DFT results

CO adsorbed on W(110)
functional: rev-vdW-DF2
remark: this method missed its lab check on binding energies
harmonic free energy of adsorption at 10 Pa and 200 °C: -0.87 eV
harmonic free energy of adsorption at 10 Pa and 300 °C: -0.63 eV
harmonic free energy of adsorption at 10 Pa and 400 °C: -0.39 eV

β-SiC, point defect Ag_C, charge +3, no free-carrier scattering, 1e20 defects/cm³, 300 K, relaxation-time approximation
functional: r2SCAN + T-matrix and Boltzmann transport
remark: this method missed its lab check on dopants that give free carriers; the defect's scattering is probably a little low
ν at 50% cumulative κL: 4.7 THz
MFP at the 50% point of the phonon thermal conductivity accumulation function: 290 nm

CHCHCCHCH* → CHCHCCH* + CH* on Cu(111)
functional: optB88-vdW//rev-vdW-DF2
remark: not checked against measurements
reaction energy relative to isolated adsorbed species, without coadsorbate interactions: 1.55 eV

reaction Mo((CH3)3CN)2(N(CH3)2)2* → Mo((CH3)3CN)(N(CH3)2)2* + (CH3)3CN* on Mo(110) precovered with 9.1 NH per nm², 1.75 nm² cell
functional: rev-vdW-DF2
remark: this method missed its lab check on clean surfaces' barriers; the layer rearranges into a higher form than its reference, and a lower one may exist
apparent activation barrier, referenced to the gas-phase reactant: 0.32 eV

the gas-phase reaction Nb2I10 → 2 NbI5
functional: r2SCAN+rVV10//PBE0-D3(BJ)
remark: not checked against measurements
enthalpy of dissociation at 298 K: 54.1 kJ mol⁻¹

the gas-phase dissociative ionization e⁻ + AsH2(NHMe) → AsH(NHMe) + H⁺ + 2 e⁻
functional: B2GP-PLYP-D3(BJ)//ωB97X-D3(BJ)
remark: not checked against measurements
thermochemical reaction threshold ΔE(0 K): 16.38 eV

inward diffusion of N at the Ru(0001) surface, the most weakly bound atom of an adsorbed layer of 5.2 N atoms/nm² (3 per cell), with the others left on the surface, from its most stable site on the surface to that up to 2.15 Å deep
functional: BEEF-vdW + harmonic transition-state theory on rescaled rev-vdW-DF2 geometries and vibrations
remark: not checked against measurements
log10 k (k in s⁻¹) at 200 °C: -15.8
log10 k (k in s⁻¹) at 300 °C: -10.8
log10 k (k in s⁻¹) at 400 °C: -7.3

zincblende InAs [#216], point defect P_As, neutral, 1e20 defects/cm³
functional: r2SCAN + T-matrix and Boltzmann transport
remark: this method missed its lab check; the host's gap nearly or wholly closes in this functional
lattice thermal conductivity κL at 200 K: 34.9 W/m·K
lattice thermal conductivity κL at 400 K: 15.6 W/m·K
lattice thermal conductivity κL at 600 K: 9.46 W/m·K